CaCO3 (P-1, no. 2) / r2SCAN meta-GGA / density: 2.77 g/cm³ / energy above competing phases: 7 meV/atom / cohesive energy: 6.05 eV/atom [measured: CaCO3 (R-3c): cohesive energy = 2849.3 kJ/mol, or 5.9062 eV per atom (298.15 K, enthalpy of atomisation at 298 K); CaCO3 (trigonal (marble), R-3c): density = 2.71 g/cm³]
Lu12Y11NbO26(O2)11 (P1) / r2SCAN meta-GGA / density: 7.31 g/cm³ / energy above competing phases: 54 meV/atom / cohesive energy: 6.53 eV/atom
Cr2Ti2C3 (R-3m, no. 166) / r2SCAN meta-GGA / density: 5.31 g/cm³ / energy above competing phases: 10 meV/atom / cohesive energy: 6.15 eV/atom / states at Fermi level: 0.38 per eV per atom
LaRh2Zn4 (I4/mmm) / r2SCAN meta-GGA / density: 8.82 g/cm³ / energy above competing phases: 155 meV/atom / cohesive energy: 3.38 eV/atom / states at Fermi level: 0.44 per eV per atom
Zr6O (P-31c) / r2SCAN meta-GGA / density: 6.54 g/cm³ / energy above competing phases: -4 meV/atom / cohesive energy: 6.16 eV/atom / states at Fermi level: 0.43 per eV per atom
Zn6RhCa2 (P-3m1, no. 164) / r2SCAN meta-GGA / density: 5.95 g/cm³ / energy above competing phases: 36 meV/atom / cohesive energy: 2.39 eV/atom / states at Fermi level: 0.37 per eV per atom
V15HfCa16O48 (P-1, no. 2) / r²SCAN+U / density: 4.48 g/cm³ / energy above competing phases: 7 meV/atom
Mn2Li2Si4O11 (P-1, no. 2) / r²SCAN+U / density: 3.16 g/cm³ / energy above competing phases: 9 meV/atom
ZrPb2S4 (Pbam, no. 55) / r²SCAN+rVV10 / density: 6.09 g/cm³ / energy above competing phases: 24 meV/atom / cohesive energy: 4.64 eV/atom
Nb7AgLi24O32 (R3m, no. 160) / r2SCAN meta-GGA / density: 4.03 g/cm³ / energy above competing phases: 21 meV/atom / cohesive energy: 5.20 eV/atom
In3Gd (Pm-3m, no. 221) / r2SCAN meta-GGA / density: 8.38 g/cm³ / energy above competing phases: -108 meV/atom / cohesive energy: 3.33 eV/atom / states at Fermi level: 0.46 per eV per atom
K3Na8Fe(NO3)2(SO4)6·6H2O (R-3) / r²SCAN+U+rVV10 / density: 2.35 g/cm³ / energy above competing phases: -5 meV/atom [measured: density = 2.259 g/cm³ (ungemachite, calculated from X-ray cell)]
Ni2ZnO4 (I41/a, no. 88) / r²SCAN+U / density: 5.95 g/cm³ / energy above competing phases: -20 meV/atom
Pt5Ni6 (P1, no. 1) / r2SCAN meta-GGA / density: 15.39 g/cm³ / energy above competing phases: 31 meV/atom / cohesive energy: 5.21 eV/atom / states at Fermi level: 0.73 per eV per atom
ZnHf (Pm-3m, no. 221) / r2SCAN meta-GGA / density: 11.52 g/cm³ / energy above competing phases: 6 meV/atom / cohesive energy: 4.19 eV/atom / states at Fermi level: 0.23 per eV per atom
Pd6CuZn2 (P42/mnm) / r2SCAN meta-GGA / density: 10.86 g/cm³ / energy above competing phases: -2 meV/atom / cohesive energy: 3.85 eV/atom / states at Fermi level: 0.21 per eV per atom
TaPd12Sn3 (Im-3m) / r2SCAN meta-GGA / density: 11.90 g/cm³ / energy above competing phases: 9 meV/atom / cohesive energy: 4.66 eV/atom / states at Fermi level: 0.25 per eV per atom
Ga3Cu2La (P6/mmm, no. 191) / r2SCAN meta-GGA / density: 7.61 g/cm³ / energy above competing phases: 46 meV/atom / cohesive energy: 3.84 eV/atom / states at Fermi level: 0.29 per eV per atom
LaCu3Fe4O12 (Im-3) / r2SCAN meta-GGA / density: 6.25 g/cm³ / energy above competing phases: -4 meV/atom / cohesive energy: 5.00 eV/atom / states at Fermi level: 0.16 per eV per atom
Bi2Ge3Te6 (R3m, no. 160) / r²SCAN+rVV10 / density: 6.93 g/cm³ / energy above competing phases: 58 meV/atom / cohesive energy: 3.05 eV/atom / states at Fermi level: 0.10 per eV per atom [measured: density = 7.15 g/cm³ (directly measured density)]
FeTiP (P-62m, no. 189) / r2SCAN meta-GGA / density: 5.97 g/cm³ / energy above competing phases: -96 meV/atom / cohesive energy: 5.24 eV/atom / states at Fermi level: 0.42 per eV per atom
SnMg2N (P63/mmc, no. 194) / r2SCAN meta-GGA / density: 4.47 g/cm³ / energy above competing phases: 62 meV/atom / cohesive energy: 3.43 eV/atom / states at Fermi level: 0.25 per eV per atom
CaZn2In (Pmma) / r2SCAN meta-GGA / density: 5.69 g/cm³ / energy above competing phases: 33 meV/atom / cohesive energy: 2.22 eV/atom / states at Fermi level: 0.33 per eV per atom
ordered Cd0.2Zn0.8Te (P3m1, no. 156) / r2SCAN meta-GGA / density: 5.63 g/cm³ / energy above competing phases: 19 meV/atom / cohesive energy: 2.38 eV/atom